First-principles data

| formula | space group | theory | avg. NN distance at the Mg site (4 neighbors) [Å] |
|---|---|---|---|
| Zn₅MgS₄Te₂ | Cm | r2SCAN meta-GGA | 2.466 |
| Mg₄S₂SeTe | Cm | DFT (PBEsol) | 2.566 |
| Zn₂Mg₃STe₄ | Cm | r2SCAN meta-GGA | 2.710 |
| Mg₂SrK₂S₄ | C2/m | HSE06 hybrid DFT | 2.464 |